Simulation summary

TiInK2Br6 (P-1) / r2SCAN+U+rVV10 / formation energy relative to the convex hull 39 meV per atom / crystal density 3.60 g/cm^3
CoNi3Pd4 (C2/m) / DFT-r2SCAN / ωp 5.63 eV / root mean square (RMS) electron velocity on the Fermi surface 3.86 ×10⁵ m/s / figure of merit ρ0λ 8.88 ×10⁻¹⁶ Ω m² / lowest free-carrier plasma energy 5.49 eV / plasma frequency along the direction where it is highest 5.77 eV / resistivity–mean free path product along the best axis 8.52 ×10⁻¹⁶ Ω m²
Nb2BaRb2O7 (C2/m) / DFT-r2SCAN / atomic volume 16 A^3/atom
ZnRh4Y3 (R-3m) / DFT-r2SCAN / formation enthalpy -0.8 eV atom⁻¹